DFT results

bare (111)-oriented rhodium surface, surface Rh atom (bonded to 9 Rh, and to C and Ni of the adsorbate; 0.1 Å above the adsorbate-free surface's top heavy atom) beside the adsorbed product of the step Ni(CO)4 → Ni(CO)3* + CO*, adsorbed at a surface density of 1.01 × 10¹⁴ per cm²; r2SCAN ΔSCF on r2SCAN+rVV10 geometries (remark: its lab check passed, but had no case like this; the product may have lower forms); Rh 3d5/2 BE (vs. E$_F$, one-point calibration to experiment): 306.91 eV; Rh 3d5/2 BE shift from the substrate signal: -0.31 eV; ΔBE_initial(Rh 3d5/2) vs. substrate peak: -0.46 eV; Rh 3d5/2 final-state shift vs. the substrate line: 0.15 eV